Computed values

formula; space group; theory; remark; result; observed
junction between In0.75Al0.1875Ga0.0625As0.75Sb0.25 and GaAs0.1875Sb0.8125 on GaSb(001); -; HSE06 + SOC; -; "ΔEc (GaAs0.1875Sb0.8125 relative to In0.75Al0.1875Ga0.0625As0.75Sb0.25) 0.354 eV; ΔEv (In0.75Al0.1875Ga0.0625As0.75Sb0.25 relative to GaAs0.1875Sb0.8125) -0.414 eV; computed bandgap of In0.75Al0.1875Ga0.0625As0.75Sb0.25 0.431 eV; computed bandgap of GaAs0.1875Sb0.8125 0.371 eV"; -
Ima2 Ba2In2O5(100)/Pm-3m BaSnO3(110) junction, coincidence cell 2; -; r2SCAN+rVV10; -; "W_sep 1.95 J m-2; shortest distance across the interface 2.07 Å; interfacial dipole shift 0.424 eV"; -
P2_1/c La2SiO5(100)/Cmcm Ca3VN3(100) stack; -; r2SCAN+rVV10 with HSE06 band edges; -; "ΔEv (La2SiO5 relative to Ca3VN3) -3.91 eV; ΔEc (La2SiO5 relative to Ca3VN3) 0.421 eV"; -
I4_1/amd SrCu2O2(100)/Fd-3m Si(110) stack; -; r2SCAN+rVV10 with HSE06 band edges; -; "ΔEv (SrCu2O2 relative to Si) -1.06 eV; ΔEc (SrCu2O2 relative to Si) 0.913 eV"; -
P63/mmc Co(10-10) on Cmcm BaCu4S3(010); -; r2SCAN+rVV10; -; "shortest distance across the interface 2.28 Å; interfacial dipole shift 2.48 eV"; -
I4/mcm TlInSe2(100)/F-43m ZnSe(111)B stack, coincidence cell 2; -; r2SCAN+rVV10 with HSE06 band edges; -; "ΔEv (TlInSe2 relative to ZnSe) 0.216 eV; ΔEc (TlInSe2 relative to ZnSe) -1.18 eV"; -
P4_2/mnm TiO2(110)/I4/mmm Pr2O2Te(101) junction; -; r2SCAN+rVV10; -; "W_sep 0.839 J m-2; shortest distance across the interface 2.47 Å; interfacial dipole shift 1.84 eV"; -
Pnma Ir2Si(010)/Ama2 Sr2GeSe4(010) interface, coincidence cell 2; -; r2SCAN+rVV10 with HSE06 band edges; this method failed a lab check: a barrier's change between two metals on one substrate; "Schottky barrier height for electrons 0.782 eV; Schottky barrier height for holes 1.85 eV"; -
C2/m Pt3Si(10-1)/Im-3m W(110) junction; -; r2SCAN+rVV10; -; "W_sep 4.51 J m-2; shortest distance across the interface 2.58 Å; contact potential across the interface 0.161 eV"; -
F-43m GaAs(110)/R-3m RbNdO2(10-14) stack; -; r2SCAN+rVV10 with HSE06 band edges; 4f levels left out; "ΔEv (GaAs relative to RbNdO2) 1.82 eV; ΔEc (GaAs relative to RbNdO2) -1.66 eV"; -
Ni3Ru/SiO2 stack; -; r²SCAN; a learned potential made the glass; "effective workfunction Φ_eff 4.33 eV; Φm of the separated electrode 4.47 eV; unrelaxed Wad 0.985 J m-2"; -
F-43m AlAs(110)/I4/mmm Ba2ZnN2(001) junction; -; r2SCAN+rVV10; -; "W_sep 0.546 J m-2; shortest distance across the interface 3.43 Å; interfacial dipole shift 3.00 eV"; -
P-42_1m BaS3(001)/P4_12_12 SiO2(001) stack; -; r2SCAN+rVV10 with HSE06 band edges; -; "ΔEv (BaS3 relative to SiO2) 3.93 eV; ΔEc (BaS3 relative to SiO2) -1.18 eV"; -
R-3m NiBr2(0001)/R-3m Sb2Te3(0001) junction; -; r2SCAN+rVV10; -; "W_sep 0.214 J m-2; shortest distance across the interface 3.74 Å; interfacial dipole shift 0.162 eV"; -
Sb3Pb/Al2O3 stack; -; r²SCAN; "a learned potential made the glass; this method failed a lab check: effective work function on HfO₂"; effective workfunction Φ_eff 4.34 eV; -
junction between In0.25Ga0.75As0.25Sb0.75 and In0.0625Ga0.9375As0.5Sb0.5 on GaSb(001); -; HSE06 + SOC; -; "ΔEc (In0.0625Ga0.9375As0.5Sb0.5 relative to In0.25Ga0.75As0.25Sb0.75) -0.126 eV; ΔEv (In0.25Ga0.75As0.25Sb0.75 relative to In0.0625Ga0.9375As0.5Sb0.5) 0.0479 eV; computed bandgap of In0.25Ga0.75As0.25Sb0.75 0.323 eV; computed bandgap of In0.0625Ga0.9375As0.5Sb0.5 0.244 eV"; -
junction between Mg0.3125Zn0.6875O and Cd0.0625Zn0.9375O on Cd0.0625Zn0.9375O(0001); -; HSE06 + SOC; -; "ΔEc (Cd0.0625Zn0.9375O relative to Mg0.3125Zn0.6875O) -0.581 eV; computed bandgap of Mg0.3125Zn0.6875O 3.15 eV; computed bandgap of Cd0.0625Zn0.9375O 2.29 eV"; -
PbI2/MoS2 vdW heterojunction; -; HSE06 with r2SCAN's spin-orbit shift; -; "computed bandgap of MoS2 2.07 eV; computed bandgap of PbI2 2.54 eV"; -
P4_2/nmc ZrO2(100)/Fd-3m Ge(111) stack, coincidence cell 2; -; r2SCAN+rVV10 with HSE06 band edges; -; "ΔEv (ZrO2 relative to Ge) -4.43 eV; ΔEc (ZrO2 relative to Ge) 0.589 eV"; the interface of Ge with ZrO2: valence band offset 3.36 eV (Ge's edge is the higher, PLD film, XPS), conduction band offset 1.76 eV (in size, XPS)
Pm-3m SmRh(110)/R-3m TlBiTe2(10-14) junction; -; r2SCAN+rVV10; -; "shortest distance across the interface 2.61 Å; interfacial dipole shift -0.862 eV"; -
CuGa3P2Se2; P-4m2; r²SCAN; -; computed Eg^dir 0.82 eV; -
P6_3/mmc Ti2GaN(0001)/Pnma GdGaO3(110) junction; -; r2SCAN+rVV10; this method failed a lab check: work of separation; W_sep 3.60 J m-2; -
single-layer MoS2 in contact with CuZn(110); -; r2SCAN+rVV10 with HSE06 band edges; this method failed a lab check: a barrier's change between two contacts, against spectra; "Schottky barrier height for electrons 0.466 eV; Schottky barrier height for holes 1.61 eV"; -
Ag(111) on C-ended MoC(0001) (tungsten carbide structure); -; r2SCAN+rVV10; -; "W_sep 2.87 J m-2; work of adhesion (capped at twice the metal surface energy) 2.48 J m-2; equilibrium contact angle 0 degrees; vertical distance across the interface 1.68 Å"; -
Pm-3m FeRh(110) on Fm-3m Au(110), fit 4; -; r2SCAN+rVV10; -; "W_sep 2.96 J m-2; shortest distance across the interface 2.53 Å; contact potential across the interface -0.0503 eV"; -
R-3c LaAlO3(10-14) on Pnma LaRhO3(100); -; r2SCAN+rVV10 with HSE06 band edges; -; "ΔEv (LaAlO3 relative to LaRhO3) -1.35 eV; ΔEc (LaAlO3 relative to LaRhO3) 1.75 eV"; -
P-3m1 Sm2O2S(0001)/Fd-3m Ge(111) junction; -; r2SCAN+rVV10; -; "W_sep 0.628 J m-2; shortest distance across the interface 1.89 Å; interfacial dipole shift -2.08 eV"; -
P2_1/c Ba2TiO4(10-1)/Fd-3m Si(110) junction; -; r2SCAN+rVV10; -; "W_sep 1.68 J m-2; shortest distance across the interface 1.70 Å; interfacial dipole shift -2.99 eV"; -
Fm-3m LiBr(100) on I4/mmm Tb2O2Te(101), fit 2; -; r2SCAN+rVV10; -; "W_sep 0.837 J m-2; shortest distance across the interface 1.86 Å; interfacial dipole shift 1.18 eV"; -
P63/mmc Ta4AlC3(0001) on Fm-3m Mg2Si(111); -; r2SCAN+rVV10; this method failed a lab check: work of separation; W_sep 1.96 J m-2; -
P4_2/mnm TaO2(110)/Pm-3m PbTiO3(100) junction; -; r2SCAN+rVV10; this method failed a lab check: work of separation; W_sep 1.94 J m-2; -
I-42d ZnSnP2(110) on I-42d CuInSe2(110); -; r2SCAN+rVV10; -; "W_sep 1.49 J m-2; shortest distance across the interface 2.22 Å; interfacial dipole shift 0.0289 eV"; -